First-principles data

Calculations on the (10-10) face of hafnium tantalum carbide HfTa2C3 in P-3m1, no. 164 (8.3 Å film) with PBE yield a DOS near EF (about ±0.2 eV) of 0.352 states/eV per atom. With r²SCAN, we obtain for the tantalum tungsten nitride TaWN2 in P-6m2, no. 187 a DOS near EF (about ±0.2 eV) of 0.411 states/eV per atom and an average band velocity magnitude at EF of 5.571 10⁵ m/s. With PBEsol, we obtain for the (11-20) face of ZrV2CN2 in P3m1, no. 156 (7.6 Å film) a DOS near EF (about ±0.2 eV) of 0.518 states/eV per atom. With PBE, we obtain for the (100) face of Au-Pb-Sn compound AuPb2Sn2 in Aea2, no. 41 (10.4 Å film) a DOS near EF (about ±0.2 eV) of 0.489 states/eV per atom. Calculations on the (100) face of Nb-W compound NbW in Cmmm, no. 65 (11.2 Å film) with PBEsol yield a DOS near EF (about ±0.2 eV) of 1.177 states/eV per atom. With LDA, we obtain for the (11-20) face of δ-WN in P-6m2, no. 187 (5.7 Å film) (remark: doubtful) a DOS near EF (about ±0.2 eV) of 0.382 states/eV per atom. Calculations on the (11-20) face of Ru-Ni-Cu compound Ru2NiCu in R-3m, no. 166 (5.2 Å film) with PBEsol yield a DOS near EF (about ±0.2 eV) of 1.643 states/eV per atom. With PBE, we obtain for the (110) face of niobium nickel silicide NbNiSi in F-43m, no. 216 (3.9 Å film) a DOS near EF (about ±0.2 eV) of 1.219 states/eV per atom. Calculations on the (001) face of rocksalt HfC (18.4 Å film) with PBEsol yield a DOS near EF (about ±0.2 eV) of 0.117 states/eV per atom. Calculations on a (001) film of PtAs2 (about 11 Å thick, with Bi for the outermost As) with PBEsol yield a DOS near EF (about ±0.2 eV) of 0.485 states/eV per atom. With PBEsol, we obtain for the (001) surface of C54 TiSi2 in Fddd (4.2 Å film) a DOS near EF (about ±0.2 eV) of 0.749 states/eV per atom. Calculations on an isolated sheet of SnMoSSe3 in Cm, no. 8 (1 layer) with PBE+D3(BJ) (remark: doubtful) yield a DOS near EF (about ±0.2 eV) of 0.375 states/eV per atom.